Simulation summary

We ran LAK on r2SCAN+rVV10 geometries on γ-InSe in space group R3m with Cl on 6.25% of its Se sites, N(Cl) = 1.1×10²¹ cm⁻³ (bulk layered crystal, neutral dopants (q = 0) in a periodic array, site coordinated by 3 In in the higher-z half of its layer, cell vectors fixed at the undoped r2SCAN+rVV10 lattice, no spin-orbit interaction) (remark: not checked against measurements) and found that its total moment μ_tot per dopant is 0.59 μ_B, its site-projected magnetic moment of Cl is 0.07 μ_B and its magnetic moment on the ligands of Cl is 0.16 μ_B.
When 2H-MoSe2 (space group P63/mmc) with Tc replacing 4.17% of the Mo atoms (6.7×10²⁰ cm⁻³) (bulk, neutral dopants in a periodic supercell, pristine r2SCAN+rVV10 lattice constants, C2v site symmetry, SOC neglected) is calculated with LAK on r2SCAN+rVV10 geometries (remark: not checked against measurements; another form is close in energy, and other methods may prefer it), the total moment μ_tot per dopant is 1 μ_B, the site-projected magnetic moment of Tc is 0.55 μ_B and the magnetic moment on the ligands of Tc is 0.07 μ_B.
We ran LAK on r2SCAN geometries on vanadium-doped germanium (Fd-3m) with a substitutional dopant concentration of 6.8×10²⁰ cm⁻³ (1.56 at.%) (non-SOC calculation, ordered array of neutral impurities, host at its undoped r2SCAN lattice constants, conduction band edge defined at L) (remark: not checked against measurements) and found that its total moment μ_tot per dopant is 2.37 μ_B, its site-projected magnetic moment of V is 2.08 μ_B and its magnetic moment on the ligands of V is -0.17 μ_B.
We ran TASK on r2SCAN geometries on heavily doped ZnTe (F-43m) with 1.56% substitution of Zn by In ([In] = 2.8×10²⁰ cm⁻³) (neutral dopants in a periodic supercell, lattice constants fixed at the undoped r2SCAN+rVV10 values, without SOC) (remark: not checked against measurements) and found that its total moment μ_tot per dopant is 1 μ_B, its site-projected magnetic moment of In is 0.18 μ_B and its magnetic moment on the ligands of In is 0.42 μ_B.